Simulation summary

wurtzite GaN in P63mc, defect pair of fluorine in an interstitial position and arsenic substituting for nitrogen, charge 0, spin 1/2, about Cs symmetry, nucleus: F with 3 Ga at 2.04 to 2.15 Å and 1 As at 2.15 Å, part of the defect, 2.15 Å from the atom with the most spin by hybrid DFT (HSE06) (remark: this charge is never the stable one; in a test radical the isotropic part was over 25% off the all-electron value) -> isotropic ¹⁹F hyperfine coupling a 523 MHz, axial ¹⁹F hyperfine coupling b (A∥ = a + 2b) 236 MHz
zircon (O4SiZr), fluorine substituting for oxygen, charge 0, spin 1/2, about Cs symmetry, nucleus: F with 1 Si at 1.65 Å and 1 Zr at 2.28 Å, part of the defect, 2.83 Å from the atom with the most spin by DD-PBE0 on HSE06 geometries (remark: this charge is never the stable one) -> isotropic ¹⁹F hyperfine coupling a 535 MHz, axial ¹⁹F hyperfine coupling b (A∥ = a + 2b) 28.1 MHz, net spin on the atom (in its Voronoi cell) 0.058 electrons
ordered Hf0.5Zr0.5O2 in Pc, defect pair of titanium substituting for hafnium and fluorine substituting for oxygen, polar orthorhombic phase, Hf and Zr in alternate (001) planes, charge +2, spin 1/2, on the O site with 1 Hf and 2 Zr at a mean 2.11 Å, about C1 symmetry, nucleus: F with 2 Zr at 2.11 to 2.24 Å and 1 Ti at 2.44 Å, part of the defect, 2.75 Å from the atom with the most spin by DD-PBE0 on HSE06 geometries -> isotropic ¹⁹F hyperfine coupling a -9.19 MHz, axial ¹⁹F hyperfine coupling b (A∥ = a + 2b) 1.48 MHz, net spin on the atom (in its Voronoi cell) -0.002 electrons